DFT results

ZrCoSi [P21/m], Al substituting for Si (next to 3 Co and 6 Zr), 1 in 12 | r²SCAN+rVV10 (remark: doubtful: the average over energy may be far from the value at the Fermi level itself, and can even change the other way) | density of states within about 0.4 eV of the Fermi level: 0.643 states/eV per atom
ScCu2Zn10 [P-1], neutral Va_Cu, 26-atom cell | LDA | density of states within about 0.4 eV of the Fermi level: 0.379 states/eV per atom
Ni3Au5 [Cmmm], Pd_Ni (next to 8 Au and 4 Ni), 1 in 12 | PBEsol | density of states within about 0.4 eV of the Fermi level: 1.341 states/eV per atom | spin polarisation near the Fermi level: -14.90 % | largest spin moment on one atom: 0.185 μB
ZrRhCuSi2 [I-4m2], Au substituting for Cu, 1 in 5 | AM05 | density of states within about 0.4 eV of the Fermi level: 0.480 states/eV per atom